DFT (PBEsol) run on tetragonal ScLaAs [P4/nmm, No. 129] (remark: without LO-TO splitting) finished: highest-frequency Γ mode without LO–TO splitting = 269 1/cm